Computed values

According to transition-state theory on HSE06-D3(BJ)//r2SCAN+rVV10, the etch step (*O)2(*SiF)SiF + HF(g) → (*O)(*SiF)SiF2 + *OH (HF breaking the Si-O back bond; O inserted in two of its back bonds) on Si(100)-2×1 with the dangling bond of every dimer atom saturated by one F (lateral cell size: 1.18 nm²) (remark: r2SCAN+rVV10 missed its lab check on barriers) has a log10 of the rate of crossing the barrier in s⁻¹ (from the gas at 1 Torr, per free site, 25 °C) of -8.0, a log10 of the rate of crossing the barrier in s⁻¹ (from the gas at 1 Torr, per free site, 250 °C) of -3.5, a log10 of the rate of crossing the barrier in s⁻¹ (from the gas at 1 Torr, per free site, 600 °C) of -1.1, a log10 of the rate constant of crossing the barrier in s⁻¹ (from the adsorbed state, 25 °C) of -2.1 and a log10 of the rate constant of crossing the barrier in s⁻¹ (from the adsorbed state, 250 °C) of 3.9.

At the transition-state theory on HSE06-D3(BJ)//r2SCAN+rVV10 level, the etch step (*O)3SiF + H2O(g) → (*O)2SiF(OH) + *OH (H2O breaking the Si-O back bond) on amorphous SiO2 slab with an areal density of 4.1 OH per nm² (1.45 nm² cell, Si site starting with one 1.59 Å bond to F and 1.60, 1.63 and 1.63 Å bonds to O) (remark: r2SCAN+rVV10 missed its lab check on barriers; one patch of a glass that a learned potential made; one site of one small amorphous model; the reference surface relaxed to a lower form; the surface is metastable, as it has a lower form) shows a log10 of the rate of crossing the barrier in s⁻¹ (from the gas at 1 Torr, per free site, 250 °C) of -6.3, a log10 of the rate of crossing the barrier in s⁻¹ (from the gas at 1 Torr, per free site, 600 °C) of -3.2, a log10 of the rate constant of crossing the barrier in s⁻¹ (from the adsorbed state, 25 °C) of -12.4, a log10 of the rate constant of crossing the barrier in s⁻¹ (from the adsorbed state, 250 °C) of -2.1 and a log10 of the rate constant of crossing the barrier in s⁻¹ (from the adsorbed state, 600 °C) of 3.4.